Calculated properties

Q: What does PBEsol give for Ni3Cu (space group Pmmn, no. 59)?
A: The electronic density of states near the Fermi level (within about 0.4 eV) is 1.486 states/eV per atom, the near-E_F spin polarization is -51.15 % and the max. atomic spin moment m_s is 0.486 μ_B.

Task: estimate the PBEsol result for CoNi2Ga (space group P4/mmm, no. 123).
Answer: μ_orb of the most magnetic element 0.085 μ_B

Task: estimate the r²SCAN+rVV10 result for Ag3NbP2Cl2 (space group Fmm2, no. 42).
Answer: volume per atom 20.8 Å3/atom

Task: estimate the r2SCAN result for D019 Ti3Sn (space group P63/mmc, no. 194) (biaxially strained by -1% in the (0001) plane) (remark: doubtful: the average over energy may be far from the value at the Fermi level itself, and can even change the other way).
Answer: electronic density of states near the Fermi level (within about 0.2 eV) 1.022 states/eV per atom